Computed values

| formula | case | functional | remark | ¹⁷O quadrupolar coupling constant C_Q [MHz] | asymmetry parameter of the nuclear quadrupole interaction |
|---|---|---|---|---|---|
| amorphous InGaZnO4 | O atom (bonded to 2 In and 1 Ga; 3.03 Å from the defect) at interstitial H (charge +1; as a hydroxyl; nearest metals Zn at 2.3 Å, In at 2.5 Å, In at 2.6 Å, Ga at 2.8 Å and Zn at 3.0 Å) | r2SCAN | such values missed their lab check; a learned potential made the glass | 4.98 | 0.42 |